DFT results

At the r2SCAN+rVV10 level, RbTl2PaCl8 (P2/m) shows an E_above_hull of 74 meV/atom, a cohesive energy of the solid of 3.76 eV per atom, a mass density of 4.22 g/cm³ and a ΔHf (incl. SOC) of -1.832 eV per atom.
According to r²SCAN, a random alloy of IrAl0.5Sc0.5 (Pm-3m) has a ΔE_mix of 15.1 meV/atom, a mixing enthalpy interaction parameter of 0.121 eV per shared site, a mass density of 12.68 g/cm³ and a relative volume of mixing ΔV_mix/V_Vegard of 0.0 %.
At the HSE06 level, the Hf-vacancy pair (HfSi–VSi) in β-silicon nitride (remark: Hf_Si–v_Si(-4) may not be converged; Hf_Si–v_Si can rearrange into a lower defect; v_Si(-4) may not be converged; v_Si can rearrange into a lower defect) shows a binding energy Eb (positive means attraction) for Hf_Si⁰ + v_Si⁴⁻ -> (Hf_Si-v_Si)⁴⁻ of 2.35 eV.
According to HSE06, C vacancy in TmAl3C3 (P63/mmc) (site 4f at 1/3 2/3 0.09) (remark: further charges may be stable; 4f levels left out) has a transition level ε(+/2+) measured from the VBM of 0.69 eV, a transition level ε(+/2+) measured down from the CBM of 0.00 eV, a transition level ε(0/+) measured from the VBM of 0.69 eV and a transition level ε(0/+) measured down from the CBM of 0.00 eV.
At the HSE06 level, Cu2SnTe2 (C2/c) shows a computed electronic band gap of a single layer of 0.92 eV.
At the r²SCAN level, a (1 1 0)-oriented surface of ScRh2Al (Fm-3m) (outermost layer ScRh2Al, subsurface ScRh2Al) shows an isotropic part of the surface stress tensor (positive for tension) of 2.8 N/m.
According to HSE06, S at the F position (SF) in Pr5Si2O8(SeO3)3F (P-1) (remark: further charges may be stable; 4f levels left out) has a transition level ε(2+/3+) measured from the VBM of 1.60 eV, a transition level ε(2+/3+) measured down from the CBM of 3.99 eV, a transition level ε(+/2+) measured from the VBM of 2.02 eV, a transition level ε(+/2+) measured down from the CBM of 3.56 eV, a transition level ε(−/+) measured from the VBM of 2.46 eV and a transition level ε(−/+) measured down from the CBM of 3.12 eV.
At the r²SCAN level, a (1 0 3)-oriented surface of Ba2TaO4 (I4/mmm) (outermost layer O, subsurface Ba) shows an E_vac − EF of 2.8 eV.